First-principles data

Task: estimate the r2SCAN result for SrAg₆Si₂ [#123].
Answer: plasma frequency 5.32 eV, root mean square (RMS) electron velocity on the Fermi surface 8.75 ×10⁵ m/s, resistivity–mean free path product (ρλ) 15.7 ×10⁻¹⁶ Ω m², lowest Drude plasma frequency 5.15 eV, maximum plasma energy ħω_p 5.40 eV and ρλ product along the best axis 15.1 ×10⁻¹⁶ Ω m²

Q: What does r2SCAN give for Li₂BaZrF₈ [#82]?
A: The energy above the convex hull is 51 meV per atom, the E_coh per atom is 5.29 eV/atom and the ρ_calc is 4.17 g cm⁻³.

Task: estimate the r2SCAN result for Ni₃Zn [#59].
Answer: formation energy per atom -0.09 eV/atom

Task: estimate the r2SCAN+rVV10 result for KBiMgBr₆ [#149].
Answer: energy separation between the two highest valence bands 0.27 eV

Task: estimate the r2SCAN result for Ti2PdGe2 [C2/m].
Answer: average Bader charge of Ti 1.33 e, average Bader charge of Pd -0.89 e and average Bader charge of Ge -0.88 e

Q: What does r2SCAN give for Ba₃Cu₃Si₂ [#166]?
A: The ε_1 at 633 nm is 3.6 and the absorptive part ε_2 of the complex permittivity for 633 nm light is 13.

Q: What does r2SCAN give for PbHgF₄ [#140]?
A: The electron eff. mass (ab plane) is 0.61 m0 and the c-axis electron effective mass is 0.57 m0.

Task: estimate the r2SCAN result for Gd(CN₂)Cl [#11].
Answer: EFG tensor eigenvalue V_zz for Cl 3.82 ×10²¹ V/m², EFG asymmetry (Cl) 0.18, magnitude of C_Q(Cl) 7.55 MHz and highest-frequency Cl NQR line 3.79 MHz

Q: What does r2SCAN give for U₂SnN₂ [#139]?
A: The D(E_F) with spin-orbit interaction is 0.75 per eV per atom.

Q: What does r2SCAN+rVV10 give for Sc₅SnTe₅ [#12]?
A: The shortest Sc–Sn distance is 2.87 Å and the shortest Sc–Te distance is 2.88 Å.

Q: What does r2SCAN give for Pb2PtO4 [Pbam]?
A: The electron effective mass m_n* (density of states) is 0.37 m0, the effective density of states for electrons at T = 300 K is 5.7e+18 cm^-3, the E_CB2 − E_CB1 is 0.36 eV, the effective hole mass is 1.8 m0, the valence-band density-of-states effective mass is 3.7 m0 and the effective DOS N_v (T = 300 K) is 1.8e+20 cm^-3.

Q: What does r2SCAN give for YCu2S3 [C2/m]?
A: The reflectivity at 450 nm is 24 %, the reflectivity at 550 nm is 23 %, the reflectivity at 633 nm is 17 % and the reflectivity at 650 nm is 16 %.

Q: What does r2SCAN give for Y₂Au₄CdIn [#123]?
A: The average interband ε₂ between 800 and 2500 nm is 38.

Task: estimate the r2SCAN result for Cu₂MgSiSe₄ [#121].
Answer: hole effective mass in the ab plane 0.87 m0 and effective mass of holes in the c direction 1.0 m0

Task: estimate the r2SCAN result for Sr₂Cu₄BiAs₃ [#115].
Answer: interband ε_2 at 0.5 eV 45, interband ε_2 at 0.75 eV 23, interband ε_2 at 1 eV 13, interband ε_2 at 1.25 eV 8.2, interband ε_2 at 1.5 eV 5.5 and interband ε_2 at 2 eV 4.6

Q: What does r2SCAN give for La₅Pt₂Sb [#140]?
A: The ⟨V_Bader⟩(La) is 26.0 Å^3, the ⟨V_Bader⟩(Pt) is 33.0 Å^3 and the ⟨V_Bader⟩(Sb) is 43.1 Å^3.